Q: What does r2SCAN+rVV10 give for FE Hf0.5Zr0.5O2(001) (Pca2_1) between Co-terminated CoSi2(001) plates with no voltage across them (8 cation planes thick, ordered alloy, fluorite-type CoSi2 strained to fit the film, abrupt single-domain model, polarization counted from cubic fluorite, polarized from bottom to top, with one O vacancy in the outermost layer at the top interface, one per 53 Å², neutral cell, planes counted from the interface that the polarization points away from) (remark: not checked against measurements; the electrode is strained by up to 5.1%)?
A: The out-of-plane polar cation-anion offset in cation plane 2 is 0.35 Å, the out-of-plane polar cation-anion offset in cation plane 3 is 0.35 Å, the out-of-plane polar cation-anion offset in cation plane 4 is 0.35 Å, the out-of-plane polar cation-anion offset in cation plane 5 is 0.36 Å, the out-of-plane polar cation-anion offset in cation plane 6 is 0.36 Å and the out-of-plane polar cation-anion offset in cation plane 7 is 0.39 Å.

Q: What does r2SCAN+rVV10 give for a shorted capacitor of polar (Pca21) Hf0.5Zr0.5O2 (001) between Mo(110) electrodes (8 cation planes thick, ordered alloy, bcc Mo strained to fit the film, abrupt single-domain model, polarization counted from cubic fluorite, with 1/2 O removed and 1/2 N added for each outermost cation at its top interface, polarized toward the top interface, planes counted from the interface that the polarization points away from) (remark: not checked against measurements)?
A: The out-of-plane polar cation-anion offset in cation plane 2 is 0.27 Å, the out-of-plane polar cation-anion offset in cation plane 3 is 0.28 Å, the out-of-plane polar cation-anion offset in cation plane 4 is 0.28 Å, the out-of-plane polar cation-anion offset in cation plane 5 is 0.29 Å, the out-of-plane polar cation-anion offset in cation plane 6 is 0.28 Å and the out-of-plane polar cation-anion offset in cation plane 7 is 0.30 Å.

Q: What does r2SCAN+rVV10 give for (001)-oriented polar orthorhombic Hf0.5Zr0.5O2 (space group Pca2_1) between short-circuited (110)-oriented tungsten electrodes (8 cation planes thick, ordered alloy, bcc W strained to fit the film, abrupt single-domain model, polarization counted from cubic fluorite, with 1/2 F added for each outermost cation at its top interface, polarized toward the top interface, planes counted from the interface that the polarization points away from) (remark: not checked against measurements)?
A: The out-of-plane polar cation-anion offset in cation plane 2 is 0.30 Å, the out-of-plane polar cation-anion offset in cation plane 3 is 0.31 Å, the out-of-plane polar cation-anion offset in cation plane 4 is 0.32 Å, the out-of-plane polar cation-anion offset in cation plane 5 is 0.32 Å, the out-of-plane polar cation-anion offset in cation plane 6 is 0.33 Å and the out-of-plane polar cation-anion offset in cation plane 7 is 0.33 Å.

Task: estimate the r2SCAN+rVV10 result for the Al(111)/w-Al0.67Sc0.33N(0001)/Al(111) capacitor in short circuit (8 cation planes thick, ordered alloy with zigzag chains of the rarer cation, fcc Al strained to fit the film, abrupt single-domain model, with 1/3 N removed for each outermost cation at its top interface, polarized away from the top interface, planes counted from the interface that the polarization points away from) (remark: not checked against measurements).
Answer: out-of-plane polar cation-anion offset in cation plane 2 0.52 Å, out-of-plane polar cation-anion offset in cation plane 3 0.51 Å, out-of-plane polar cation-anion offset in cation plane 4 0.51 Å, out-of-plane polar cation-anion offset in cation plane 5 0.51 Å, out-of-plane polar cation-anion offset in cation plane 6 0.51 Å and out-of-plane polar cation-anion offset in cation plane 7 0.50 Å

Q: What does r2SCAN+rVV10 give for a shorted metal-ferroelectric-metal structure of Pca2_1 HfO2(001) with N-terminated MoN(0001) as top and bottom electrodes (8 cation planes thick, NiAs-type MoN strained to fit the film, abrupt single-domain model, polarization counted from cubic fluorite, polarity named as it started, planes counted from the interface that the polarization points away from) (remark: not checked against measurements; the electrode is strained by up to 5.7%; the film didn't stay uniform, so its phase and any polarization are only the starting ones; an electrode reconstructed)?
A: The out-of-plane polar cation-anion offset in cation plane 2 is 0.49 Å, the out-of-plane polar cation-anion offset in cation plane 3 is 0.51 Å, the out-of-plane polar cation-anion offset in cation plane 4 is 0.53 Å, the out-of-plane polar cation-anion offset in cation plane 5 is 0.54 Å, the out-of-plane polar cation-anion offset in cation plane 6 is 0.54 Å and the out-of-plane polar cation-anion offset in cation plane 7 is 0.55 Å.

Task: estimate the r2SCAN+rVV10 result for FE Hf0.5Zr0.5O2(001) (Pca2_1) between Si-terminated MoSi2(001) plates with no voltage across them (8 cation planes thick, ordered alloy, tetragonal MoSi2 strained to fit the film, abrupt single-domain model, polarization counted from cubic fluorite, polarized from bottom to top, with one O vacancy in the outermost layer at the top interface, one per 53 Å², neutral cell, planes counted from the interface that the polarization points away from) (remark: not checked against measurements).
Answer: out-of-plane polar cation-anion offset in cation plane 2 0.29 Å, out-of-plane polar cation-anion offset in cation plane 3 0.30 Å, out-of-plane polar cation-anion offset in cation plane 4 0.30 Å, out-of-plane polar cation-anion offset in cation plane 5 0.31 Å, out-of-plane polar cation-anion offset in cation plane 6 0.31 Å and out-of-plane polar cation-anion offset in cation plane 7 0.32 Å

Q: What does r2SCAN+rVV10 give for (001)-oriented polar orthorhombic Hf0.5Zr0.5O2 (space group Pca2_1) between short-circuited (110)-oriented copper electrodes (abrupt monodomain MFM stack, ordered alloy of 8 cation layers, fcc Cu strained to the ferroelectric's lattice, P with respect to cubic fluorite, layers numbered from tail to head of P) (remark: not checked against measurements)?
A: The out-of-plane polar cation-anion offset in cation plane 2 is 0.30 Å, the out-of-plane polar cation-anion offset in cation plane 3 is 0.31 Å, the out-of-plane polar cation-anion offset in cation plane 4 is 0.31 Å, the out-of-plane polar cation-anion offset in cation plane 5 is 0.32 Å, the out-of-plane polar cation-anion offset in cation plane 6 is 0.32 Å and the out-of-plane polar cation-anion offset in cation plane 7 is 0.34 Å.

Task: estimate the r2SCAN+rVV10 result for a shorted capacitor of polar (Pca21) Hf0.5Zr0.5O2 (001) between Ti-ended TiN(111) electrodes (8 cation planes thick, ordered alloy, rock-salt TiN strained to fit the film, abrupt single-domain model, polarization counted from cubic fluorite, with 1/6 O added for each outermost cation at its top interface, polarized away from the top interface, planes counted from the interface that the polarization points away from) (remark: not checked against measurements; the film became distorted at an interface).
Answer: out-of-plane polar cation-anion offset in cation plane 2 0.26 Å, out-of-plane polar cation-anion offset in cation plane 3 0.27 Å, out-of-plane polar cation-anion offset in cation plane 4 0.27 Å, out-of-plane polar cation-anion offset in cation plane 5 0.27 Å, out-of-plane polar cation-anion offset in cation plane 6 0.27 Å and out-of-plane polar cation-anion offset in cation plane 7 0.18 Å